Computed values

| Crystal | Space group | Case | Theory | Remark | Result |
|---|---|---|---|---|---|
| amorphous SiO2 with a surface OH density of 4.1 nm⁻² | - | C atom (in a molecule with no bond to the surface; bonded to H and 2 C; one of 5 alike) of intact adsorbed PhSH, surface coverage 0.69 nm⁻² | HSE06 ΔSCF on r2SCAN+rVV10 geometries | not checked against measurements; one small patch, and a learned potential made the glass; the surface is metastable, as it has a lower form | core-level C 1s binding-energy shift (relative to C bonded to H and 2 C in gaseous PhSH, a mean over 5 such atoms) -0.66 eV |
| alpha-Al2O3 | R-3c | C on O's site next to La on Al's site, charge 0, atom: C with 1 O at 1.71 Å, 3 Al at 1.90 to 1.98 Å and 1 La at 2.19 Å, part of the defect | r2SCAN ΔSCF | such values missed their lab check; less sure, as charge may have moved towards the hole | C 1s XPS chemical shift vs. C on the Al site (q = +1) -9.20 eV; final-state screening term in ΔE_B(C 1s) relative to C_Al(q = +1) -0.60 eV |
| amorphous HfO2 with 6.7 OH per nm² | - | C atom (bonded to 3 H and C) of intact adsorbed HNEtMe, coverage 0.84 per nm² | r2SCAN ΔSCF on r2SCAN+rVV10 geometries | not checked against measurements; one small patch, and a learned potential made the glass | core-level C 1s binding-energy shift (relative to C bonded to 3 H and C in gaseous HNEtMe) -0.86 eV; initial-state part of the C 1s shift (relative to C bonded to 3 H and C in gaseous HNEtMe) 0.32 eV; final-state (screening) part of the C 1s shift (relative to C bonded to 3 H and C in gaseous HNEtMe) -1.18 eV |